Computed values

1. N2O* → N2* + O* on Rh(111): RPBE//rev-vdW-DF2 transition-state energy referenced to the vapor-phase reactant 0.39 eV
2. reaction Ru(EtCp)2* → Ru(cyclo[C(CHCH3)CHCHCHCH])(EtCp)* + H* on Ru(0001) precovered with 10.1 H per nm², surface cell area 1.59 nm²: optB88-vdW//rev-vdW-DF2 (remark: the same calculation in rev-vdW-DF2 missed its lab check on clean surfaces' barriers; the search may have missed a lower arrangement of the layer; any barrier to entering the layer is left out) transition-state energy referenced to the vapor-phase reactant -0.66 eV
3. C2H4* → CH2CH* + H* on Mo(110) already carrying 8.0 × 10¹⁴ O adatoms/cm², surface cell area 1.12 nm²: rev-vdW-DF2 (remark: this method missed its lab check on clean surfaces' barriers; the layer rearranges into a higher form than its reference, and a lower one may exist; any barrier to entering the layer is left out) transition-state energy referenced to the vapor-phase reactant -0.55 eV
4. reaction Ir(EtCp)(cod)* → Ir(EtCp)* + cod* on Ir(111) precovered with 7.4 O per nm², 1.61 nm² cell, cod: 1,5-cyclooctadiene: RPBE//rev-vdW-DF2 (remark: DFT didn't follow the whole path) transition-state energy referenced to the vapor-phase reactant 2.30 eV
5. TiCl4* → TiCl3* + Cl* on Si-terminated C54-TiSi2(111) with 17.6 Ti/nm² preadsorbed, surface cell area 1.36 nm²: RPBE//rev-vdW-DF2 (remark: the program warned about an electronic state) transition-state energy referenced to the vapor-phase reactant -4.04 eV, change in apparent activation energy relative to the clean surface, both measured from the gas phase -4.66 eV